First-principles data

Crystal	Space group	System	measured	Functional	Calculated E_g [eV]
orthorhombic Cr2O3 (chromium sesquioxide)	Immm, #71	spiral magnetic structure, 120° turn angle	Cr2O3 (R-3c): band gap 3.3 eV (crystalline)	WC	0.65